Calculated properties

## rhombohedral Rb2MoWBr12 (space group R-3m, rhombohedral)
PET-OMat-S (machine-learned potential) results
excess enthalpy over a mechanical mixture of R-3m RbWBr6 and R-3m RbMoBr6: -4.888 meV/atom